| crystal | symmetry | system | method | average DOS within approximately ±0.4 eV of the Fermi level [states/eV per atom] |
|---|---|---|---|---|
| TaRuCo2 | P4/mmm, tetragonal | - | DFT (PBE) | 1.114 |
| Hf2Ti2CN3 | R3m | neutral Hf vacancy (next to 6 N), 32-atom cell | DFT (PBE) | 0.297 |